Li2Mn3Si3O10 (C2/c), (10-1) surface by r²SCAN -> VBM depth below vacuum 4.31 eV
As2 Hg1 Sn1 (No. 122) by r²SCAN+rVV10 -> mass density 6.93 g cm⁻³, decomposition energy (negative if stable) 18 meV atom⁻¹, cohesive energy 2.62 eV/atom, density of states at the Fermi level 0.01 per eV per atom